HSE06 predicts that C on Si's site next to S on O's site in alpha-quartz SiO2 (P3221) (charge +1, spin 1/2, about C1 symmetry, nucleus: S with 1 Si at 2.09 Å, part of the defect and with the most spin) (remark: the isotropic part lacks core polarization) has a ³³S principal hyperfine coupling constant of smallest magnitude of -75.1 MHz, a ³³S HFC tensor principal component (intermediate in magnitude) of -75.9 MHz and a ³³S principal hyperfine coupling constant of largest magnitude of 175 MHz.